crystal; space group; system; method; remark; result
periclase (MgO); -; (Sc_Mg–V_O) defect complex, charge 0, spin 1/2, about C2v symmetry, nucleus: O with 5 Mg at 2.03 to 2.14 Å and 1 Sc at 2.21 Å, 2.21 Å from the atom with the most spin, mean of 2 alike; r2SCAN on HSE06 geometries; in a test radical the isotropic part was over 25% off the all-electron value; "isotropic ¹⁷O hyperfine coupling a -15.5 MHz; axial ¹⁷O hyperfine coupling b (A∥ = a + 2b) -5.59 MHz"
monoclinic ZrO2; P21/c; La on Zr's site next to a vacancy of O, charge 0, spin 1/2, on the O site with 3 Zr at a mean 2.09 Å, about C1 symmetry, nucleus: O with 4 Zr at 2.09 to 2.28 Å, 2.09 Å from the atom with the most spin; HSE06; -; "isotropic ¹⁷O hyperfine coupling a -6.64 MHz; axial ¹⁷O hyperfine coupling b (A∥ = a + 2b) -1.48 MHz; quadrupole coupling eQVzz/h of ¹⁷O -0.78 MHz; field-gradient asymmetry η 0.80; net spin on the atom (in its Voronoi cell) 0.010 electrons; net s spin on the atom (in its PAW sphere) 0.001 electrons"
beta-Ga2O3; C2/m; F on O's site next to Zn on Ga's site, charge +1, spin 1/2, on the Ga site with 4 O at a mean 1.84 Å and the O site with 3 Ga at a mean 1.91 Å, about C1 symmetry, nucleus: O with 2 Ga at 1.90 to 2.03 Å and 1 Zn at 1.96 Å, with the most spin; r2SCAN on HSE06 geometries; in a test radical the isotropic part was over 25% off the all-electron value; "isotropic ¹⁷O hyperfine coupling a -95.2 MHz; axial ¹⁷O hyperfine coupling b (A∥ = a + 2b) -93.4 MHz"
α-Al₂O₃; #167; (Ge_Al–Ge_Al) defect complex, charge -1, spin 1/2, about C1 symmetry, nucleus: O with 3 Al at 1.83 to 1.94 Å and 1 Ge at 2.05 Å, 2.05 Å from the atom with the most spin; DD-PBE0 on HSE06 geometries; this charge is never the stable one; "isotropic ¹⁷O hyperfine coupling a -135 MHz; axial ¹⁷O hyperfine coupling b (A∥ = a + 2b) -20.8 MHz; quadrupole coupling eQVzz/h of ¹⁷O 2.41 MHz; net spin on the atom (in its Voronoi cell) 0.126 electrons"